Compound & Case & Functional & Remark & Result \\
\hline
Mo(110) (clean surface) & reaction MoO2Cl2 → MoO2Cl* + Cl* at a full inhibitor layer of (dimethylamino)trimethylsilane (bound by SiMe3(NMe2) → SiC5H14N* + ½ H2; 2.0 per nm²), less one molecule per cell,, A = 1.54 nm² per cell & rev-vdW-DF2//r2SCAN+rVV10 & not checked against measurements & reaction energy before product desorption, relative to the separated reactants -4.91 eV \\
the reaction NH2* + O* → NH* + OH* on Ru(0001) & - & optB88-vdW//rev-vdW-DF2 & not checked against measurements & ΔE$_{rxn}$ (species adsorbed separately) 0.08 eV \\
dissociation of adsorbed Al(N(CH$_3$)$_2$)Cl into adsorbed AlCl and N(CH$_3$)$_2$ on Al-terminated RuAl(100) & - & r2SCAN+rVV10//rev-vdW-DF2 & this method puts whole depositions too far uphill & ΔE$_{rxn}$ (species adsorbed separately) 1.16 eV \\
methylated amorphous SiO2 (a model of SiOCH), with 2.8 Si-CH3 and 1.4 OH per nm² & reaction Ru(acac)2(CO)2 → Ru(acac)2(CO)* + CO (Ru(acac)2(CO)2 = bis(acetylacetonato)dicarbonylruthenium), 1.45 nm² cell & optB88-vdW//r2SCAN+rVV10 & not checked against measurements; one patch of a glass that a learned potential made; the slab may have a lower form & reaction energy before product desorption, relative to the separated reactants 0.06 eV; energy of the separated products relative to the separated reactants 0.38 eV; product desorption energy 0.32 eV \\
NH$_2$N(ads) → NHN(ads) + H(ads) on the W(110) surface & - & RPBE//rev-vdW-DF2 & not checked against measurements & ΔE$_{rxn}$ (species adsorbed separately) -0.56 eV \\
elementary step MoNCl* + H* → MoN* + HCl* on β-Mo$_2$N(001) with mixed Mo/N termination & - & RPBE//rev-vdW-DF2 & this method puts whole depositions too far uphill & ΔE$_{rxn}$ (species adsorbed separately) 2.65 eV \\
SiH$_2$I* → SiHI* + H* on the Si-terminated C54-TiSi$_2$(111) surface & - & RPBE//rev-vdW-DF2 & not checked against measurements & ΔE$_{rxn}$ (species adsorbed separately) -0.15 eV \\
Rh(111) (clean surface) & reaction H2 → H* + H*, A = 0.99 nm² per cell & r2SCAN+rVV10 & not checked against measurements; r2SCAN+rVV10's magnetism here may be an artefact & reaction energy before product desorption, relative to the separated reactants -1.24 eV \\